DFT results

compound  symmetry  theory  result
MgRu$_{2}$P$_{2}$  I4/mmm  r2SCAN meta-GGA  absorption of a small sphere in water (400 to 700 nm) 14 μm²/μm³; absorption of a small sphere in water (700 to 1350 nm) 8.3 μm²/μm³
Ca2TaN3  Cmc21  r2SCAN meta-GGA  gap slope with pressure -13.7 meV/GPa; computed gap slope with log volume 1.64 eV; computed least direct gap slope with log volume 1.92 eV; hydrostatic bulk modulus 120 GPa
zeolite ABW-type LiZnAsO$_{4}$·H$_{2}$O  -  r2SCAN meta-GGA  bulk modulus 36 GPa
La2GeO4Se  Pbcm  HSE06 hybrid DFT  computed band gap 3.4 eV